Task: estimate the the Boltzmann equation for a metal (r2SCAN, scaled by Ziman's formula, with PBEsol's spin-orbit correction) result for ScHfAs2 (P4/mmm) (spin-orbit: if heavy).
Answer: phonon-limited resistivity at 77 K from the Ziman formula (r2SCAN, including any spin-orbit correction) 3.74 micro-ohm cm